Computed values

Compound & System & Functional & Remark & Thermodynamically stable charge state for all Fermi levels in the InAs gap [e] \\
\hline
interstitial H near the Al$_{2}$O$_{3}$–InAs(001) interface (In-terminated InAs) & 0.9 Å into the amorphous Al2O3 from interface 2, the lower cation-terminated (001) face of InAs against Al2O3, bonded to 1 O at charge +1, bonded to 1 Al at charge -1 & TASK & one site in one model; shallow levels aren't counted; includes a wider rearrangement of the stack & 1 \\